Computed values

monoclinic HfO$_{2}$(001) (aminated, bridging NH$_{2}$: 3.8 nm⁻², bridging OH: 3.8 nm⁻²), reaction C6H6N* + H* → aniline at a full inhibitor layer of aniline (bound by aniline + NH2* → C6H6N* + NH3; 3.8 per nm²), 1.06 nm² cell by transition-state theory on rev-vdW-DF2//r2SCAN+rVV10 (remark: r2SCAN+rVV10 missed its lab check on layers' densities and losses; the slab has a lower form) => Arrhenius activation energy in the forward direction at 250 °C 0.66 eV, log10(k$_{f}$/s⁻¹) at 250 °C 7.0, decadic logarithm of the reverse reaction rate constant, k in s⁻¹, at 250 °C 6.4, activation energy from the local Arrhenius slope for gaseous product desorption at 250 °C 1.37 eV, log10 of the rate coefficient for desorption of the gaseous product in s⁻¹ at 250 °C 4.8
methylated amorphous SiO$_{2}$ with 2.8 × 10¹⁴ Si-CH$_{3}$/cm² and 1.4 × 10¹⁴ OH/cm² (SiOCH model), reaction [C2H3O2]* + CoCp(CO)2 → [C2H3O2]Co(C5H5)(CO)* + CO (CoCp(CO)2 = dicarbonyl(cyclopentadienyl)cobalt) at a full inhibitor layer of acetic acid (bound by AcOH + OH* → C2H3O2* + H2O; 0.7 per nm²), 1.45 nm² cell, gas at 10 Pa by transition-state theory on rev-vdW-DF2//r2SCAN+rVV10 (remark: not checked against measurements; one patch of a glass that a learned potential made; the slab may have a lower form; with estimated vibrations) => log10 of the rate constant from the adsorbed state in s⁻¹ at 250 °C -8.4
clean (0001) surface of ruthenium, reaction Hf(NMe2)4 → C8H23HfN4* + H* (by C-H scission; Hf(NMe2)4 = tetrakis(dimethylamido)hafnium) at a full inhibitor layer of (diethylamino)trimethylsilane (bound by SiMe3(NEt2) → SiC7H18N* + ½ H2; 1.9 per nm²), less one molecule per cell,, 1.57 nm² cell by rev-vdW-DF2//r2SCAN+rVV10 (remark: not checked against measurements) => energy change of reaction from isolated reactants to adsorbed products -3.29 eV
clean (111) surface of copper, reaction Ru(dmpd)2 → Ru(dmpd)* + dmpd* (Ru(dmpd)2 = bis(2,4-dimethylpentadienyl)ruthenium) at a full inhibitor layer of aniline (bound by aniline → C6H6N* + ½ H2; 5.4 per nm²), less one molecule per cell,, 1.48 nm² cell, gas at 10 Pa by transition-state theory on optB88-vdW//r2SCAN+rVV10 (remark: not checked against measurements; a surface atom is drawn up, over an unknown barrier; from a constrained structure, not a true saddle; the inhibitors move aside, over an unknown barrier; with estimated vibrations) => log10 of the rate constant from the adsorbed state in s⁻¹ at 250 °C -15.5
bare W(110), reaction [C4H9S]* + Zr(NMe2)4 → NMe2* + [C4H9S]Zr(NMe2)3 (Zr(NMe2)4 = tetrakis(dimethylamido)zirconium) at a full inhibitor layer of butanethiol (bound by BuSH → C4H9S* + ½ H2; 6.1 per nm²), 1.48 nm² cell by optB88-vdW//r2SCAN+rVV10 (remark: not checked against measurements; an inhibitor lifts off the surface, over an unknown barrier; from a constrained structure, not a true saddle) => transition-state energy relative to the separated reactants 7.21 eV, activation barrier from the adsorbed state 7.89 eV
bare TiN(100), reaction [C8H18O3P]* + Ru(tmm)(CO)3 → [C8H18O3P]Ru(tmm)(CO)2* + CO (Ru(tmm)(CO)3 = tricarbonyl(trimethylenemethane)ruthenium) at a full inhibitor layer of octylphosphonic acid (bound by OctPO3H2 → PC8H18O3* + ½ H2; 5.0 per nm²), less one molecule per cell,, 1.78 nm² cell, gas at 10 Pa by transition-state theory on optB88-vdW//r2SCAN+rVV10 (remark: not checked against measurements; from a constrained structure, not a true saddle; its electronic state is in doubt; with estimated vibrations) => log10 of the rate constant from the adsorbed state in s⁻¹ at 250 °C -26.0
clean (111) surface of platinum, reaction Hf(NMe2)4 → C8H23HfN4* + H* (by C-H scission; Hf(NMe2)4 = tetrakis(dimethylamido)hafnium) at a full inhibitor layer of butylphosphonic acid (bound by BuPO3H2 → PC4H10O3* + ½ H2; 4.8 per nm²), 1.67 nm² cell, gas at 10 Pa by transition-state theory on r2SCAN+rVV10 (remark: not checked against measurements; from a constrained structure, not a true saddle; its electronic state is in doubt; other bonds change too; with estimated vibrations) => base-10 logarithm of the Arrhenius A factor for reaction from the adsorbed precursor state in s⁻¹ at 250 °C 13.1, log10 of the rate constant from the adsorbed state in s⁻¹ at 250 °C -44.8